Calculated properties

compound & space group & system & method & result \\
\hline
TiWN$_{2}$ & P3m1, no. 156 & - & rev-vdW-DF2 & density of states N(E) averaged over approximately E$_{F}$ ± 0.4 eV 0.577 states/eV per atom \\
LaPd4Sn6 & I-42m & (001) surface, 15.0 Å film & HISS & density of states N(E) averaged over approximately E$_{F}$ ± 0.2 eV 0.338 states/eV per atom \\
Ca$_{2}$RhZn$_{3}$ & R$\bar{3}$m, no. 166 & neutral vacant Zn site (Vac$_\text{Zn}$), 24-site supercell & r2SCAN & density of states N(E) averaged over approximately E$_{F}$ ± 0.4 eV 0.540 states/eV per atom \\
YRhBi$_{2}$ & C2/m, no. 12 & Ag substituting for Rh (Ag$_\text{Rh}$), site fraction 1/8 & PBEsol & density of states N(E) averaged over approximately E$_{F}$ ± 0.4 eV 0.648 states/eV per atom \\